Computed values

PBEsol gives MgCd5S2Te4 (space group P3m1) (at 3 GPa) a volume per atom of 28.9 Å3/atom.

PBEsol gives orthorhombic TaTi<sub>3</sub>Mo<sub>4</sub> (space group Pmmm) (remark: without LO-TO splitting) a top zone-centre optical mode of 257 cm^-1.

r2SCAN predicts that NaLiTa2S4 (space group P-3m1) (-1% biaxial strain in the (0001) plane) has a volume per atom of 16.4 Å3/atom.

PET-OMat-S (machine-learned potential) gives monoclinic Cd<sub>2</sub>Sn<sub>2</sub>AsP<sub>2</sub>Sb (space group C2) a formation enthalpy of -0.07 eV per atom.

Experimentally, YVO4 (tetragonal, I41/amd) has a refractive index of 2.1 (single crystal, average index). r2SCAN predicts that orthorhombic YVO<sub>4</sub> (yttrium orthovanadate) (space group Cmcm) has a minimum optical phonon frequency ω<sub>min</sub> at the Γ point (imaginary modes negative) of 73.58 cm^-1, a mean electronic dielectric constant ε<sub>∞</sub> of 3.605 and a static refractive index n(0) averaged over directions of 1.899.

HSE06 gives CoNi2Cu (space group P4/mmm) a volume per atom of 11.2 Å3/atom.

HSE06 gives trigonal Mg<sub>3</sub>CdO<sub>4</sub> (space group P3m1) (constrained to the Mg<sub>3</sub>ZnO<sub>4</sub> lattice) a calculated band gap E<sub>g</sub> of 2.73 eV.

optB88-vdW predicts that Ag2SeI4 (space group I4/m) has a hole effective mass (harmonic mean over directions) of 1.291 m₀, a Voigt–Reuss–Hill shear modulus of 7.63 GPa, an E<sub>VRH</sub> of 19.78 GPa, a C<sub>11</sub> of 30.75 GPa and a C<sub>12</sub> of 7.38 GPa.

r2SCAN predicts that MgLa4Al (space group P4/mmm) has a direction-averaged ω<sub>p</sub> of 3.525 eV, a Drude plasma frequency for light polarized in the basal plane of 4.054 eV, a Drude plasma frequency for light polarized along c of 2.098 eV, a directionally averaged resistivity–mean free path product of 14.74 10⁻¹⁶ Ω m², an in-plane ρ<sub>0</sub> × λ (⊥ c) of 11.46 10⁻¹⁶ Ω m² and a ρ<sub>0λ</sub> along c of 34.57 10⁻¹⁶ Ω m².

PET-OMat-S (machine-learned potential) gives rhombohedral Ta<sub>2</sub>Mo<sub>3</sub>Ni (space group R-3m) a bulk modulus B<sub>0</sub> of 214 GPa.

PBEsol gives tetragonal InAlSb<sub>2</sub> (space group P-4m2) (at p = 3 GPa) a volume per atom of 30.0 Å3/atom.

rVV10 predicts that trigonal AlPGeS (space group P3m1) has an effective mass of electrons of 0.47 m₀.